First-principles data

the RPA on two polymorphs (on r²SCAN's orbitals) run on delta-HfN finished: energy above the other polymorph in the random phase approximation = 31 meV atom⁻¹